Computed values

HfO2 (space group Pca21), N on O's site next to N on O's site, charge -1, spin 1/2, on the O site with 3 Hf at a mean 2.10 Å and the O site with 4 Hf at a mean 2.18 Å, about C1 symmetry, nucleus: Hf with 6 O at 2.04 to 2.27 Å and 1 N at 2.17 Å, 2.17 Å from the atom with the most spin
functional: hybrid DFT (HSE06)
remark: this charge is never the stable one; the electron may be partly the host's own; the isotropic part lacks core polarization
Hf-177 isotropic HFCC: -22.9 MHz
¹⁷⁷Hf dipolar HFC A$_{dip}$ (A∥ = A$_{iso}$ + 2A_dip): -0.45 MHz

HZO (space group Pc), Y-vacancy pair (Y$_{Hf}$–V$_{O}$), polar orthorhombic phase, Hf and Zr in alternate (001) planes, charge 0, spin 1/2, on the O site with 2 Hf and 1 Zr at a mean 2.11 Å, about C1 symmetry, nucleus: Hf with 6 O at 2.02 to 2.22 Å, 3.6 Å from the atom with the most spin
functional: PBEsol on HSE06 geometries
remark: the isotropic part lacks core polarization
Hf-177 isotropic HFCC: 57.6 MHz
¹⁷⁷Hf dipolar HFC A$_{dip}$ (A∥ = A$_{iso}$ + 2A_dip): 8.09 MHz

HfSiO4 (space group I41/amd), F on O's site next to F on O's site, charge +1, spin 1/2, about C2 symmetry, nucleus: Hf with 8 O at 2.11 to 2.27 Å, 3.66 Å from the atom with the most spin, mean of 2 alike
functional: PBEsol on HSE06 geometries
remark: this charge is never the stable one; the isotropic part lacks core polarization
Hf-177 isotropic HFCC: 9.08 MHz
¹⁷⁷Hf dipolar HFC A$_{dip}$ (A∥ = A$_{iso}$ + 2A_dip): 0.64 MHz